DFT results

Formula & Space group & System & Functional & Remark & Maximum zone-center phonon frequency (no LO-TO splitting) [cm-1] \\
\hline
monoclinic Ti3Mo3Si5 & Cm & - & PET-OMat-S (machine-learned potential) & doubtful: it relaxed to a cell whose proportions differ from the given one's by over 8%; without LO-TO splitting & 494 \\
tetragonal Ti2HfCN2 & I4/mmm & - & PET-OMat-S (machine-learned potential) & without LO-TO splitting & 633 \\
trigonal ordered Ga0.5Al0.5P & P3m1 & at p = 0.5 GPa & DFT-PBE & without LO-TO splitting & 428 \\
tetragonal PdPt & P4/mmm & at the lattice parameters of NiPt & CHGNet 0.3.0 (machine-learned potential) & without LO-TO splitting & 276 \\